{"compound": "hexagonal NdGa₂ (101̄1) on top of orthorhombic Cu₂CdGeS₄ (010)", "method": "r2SCAN+rVV10 with HSE06 band edges", "remark": "this method failed a lab check: a barrier's change between two metals on one substrate; 4f levels left out", "n-type SBH [eV]": 0.602, "p-type SBH [eV]": 1.10}
{"compound": "triclinic LiGeTe₂", "space_group": "P1̄, #2", "method": "DFT-r2SCAN", "bulk modulus B [GPa]": 19}